Calculated properties

According to PET-MAD-S 1.6 (machine-learned potential), BaPbZn2Sb2F2 (P21/m) (2 + 2 superlattice) has a G_VRH of 17.54 GPa, a polycrystalline Young's modulus (Hill) of 44.16 GPa, a Poisson's ratio (Voigt–Reuss–Hill average) of 0.259, a longitudinal sound velocity vl (polycrystalline) of 2.836 km/s, a transverse wave speed cT in a polycrystalline solid of 1.618 km/s and an elastic Debye temperature θD of 187.0 K.
According to vdW-DF3-opt1, VIr2 (C2/m) (remark: doubtful: it includes the strain energy of another functional's geometry) has a formation energy of -0.42 eV/atom.
According to HSE, an isolated sheet of SnGeTe₂ (bilayer, 180° twist, Sn on top of Ge) (remark: doubtful) has a vacuum work function of 4.93 eV.
According to r²SCAN, Ir₂Ta (Cmmm) has an average volume per atom of 15.3 Å³/atom.
At the HSE06+D3 level, GaAlSe₂Te (R3m) (remark: doubtful) shows a calculated E_gap of 0.88 eV.
According to PET-OMat-S (machine-learned potential), Co₃Ir₂ (I4/mmm) has a C44 of 177.3 GPa, a highest zone-center phonon frequency of the computed cell of 237.6 1/cm, a Poisson's ratio (Voigt–Reuss–Hill average) of 0.231, a longitudinal sound velocity vl (polycrystalline) of 4.925 km/s, a transverse wave speed cT in a polycrystalline solid of 2.911 km/s and an elastic Debye temperature θD of 415.4 K.
According to rigid-ion Morse (force field), ZnMgO₂ (P3m1) (superlattice with a 1 + 1 repeat) has an average volume per atom of 11.8 Å³/atom.
According to HISS, TaHfTi₂C₂N₂ (C2/m) (superlattice with a 2 + 2 repeat) has a DOS near EF (about ±0.4 eV) of 0.260 states/eV per atom.
At the GGA-PBEsol level, RhNiW (C2/m) (superlattice with a 2 + 2 repeat) shows a formation energy of -0.15 eV/atom.
According to r²SCAN, Zr₂ScLaP₄ (P2₁/m) (superlattice with a 2 + 2 repeat) has a calculated E_gap of 0.00 eV.
According to HSE, Co₃Fe₃Pd₂Pt₂ (Pmm2) (superlattice with a 1 + 1 repeat) has a DOS near EF (about ±0.4 eV) of 0.379 states/eV per atom, a degree of spin polarisation around EF of -41.92 % and a maximum local spin moment of 3.441 μ_B.
At the optB88-vdW level, Cu₂SrO₂ (I4₁/amd) shows a harmonic mean of the directional hole effective masses of 0.807 m_e.
At the MACE-MPA-0 (machine-learned potential) level, AuAgTi₂ (P2/m) (superlattice with a 4 + 4 repeat) shows a formation energy of -0.14 eV/atom.
At the r2SCAN+D3(BJ) level, TiZrSe₄ (C2/m) shows a formation energy of -1.42 eV/atom.
At the HSE level, BeGa2Te4 (I-4) shows a crystallographic density Dx of 5.451 g/cc, a mean NN distance of 2.515 Å, a cell length a of 5.839 Å, a c-axis length of 11.77 Å and an average distance from Ga to its 4 nearest neighbors of 2.639 Å.
According to DFT-LDA, GaAlFe₂Co₄ (Pmmn) (superlattice with a 2 + 2 repeat) has an incompressibility of 232 GPa.
According to GGA-PBEsol, CaPbCu4O6 (Pmm2) (1 + 1 superlattice) has a transverse wave speed cT in a polycrystalline solid of 1.952 km/s and an elastic Debye temperature θD of 277.9 K.
According to HSE, SnSiO₄ (Cmmm) has a median of the energy distribution of optical transitions of 13.35 eV.
According to GGA-PBEsol, Cu₃KRbCsAsP (R3m) (superlattice with a 1 + 1 repeat) has a C33 of 47.19 GPa, a C44 of 7.67 GPa, a highest zone-center phonon frequency of the computed cell of 367.9 1/cm, a Poisson's ratio (Voigt–Reuss–Hill average) of 0.384, a longitudinal sound velocity vl (polycrystalline) of 2.724 km/s and a transverse wave speed cT in a polycrystalline solid of 1.181 km/s.
At the GGA-PBEsol level, Cu₂GeSSe₂ (Cmc2₁) shows an average volume per atom of 20.0 Å³/atom.
At the vdW-DF-cx level, Ga₂AuPdZr₂ (P-6m2) (superlattice with a 1 + 1 repeat) shows a formation energy of -0.68 eV/atom.
According to GGA-PBEsol, Ba2MoWO8 (I-4) (1 + 1 superlattice) (remark: doubtful) has a harmonic mean of the directional hole effective masses of 3.030 m_e.
According to mBJ, NbSeSH (R3m) (1 + 1 superlattice) has a harmonic mean of the directional hole effective masses of 0.873 m_e.
At the rev-vdW-DF2 level, a sheet of ZnSnO3 (remark: doubtful) shows a vacuum work function of 5.68 eV.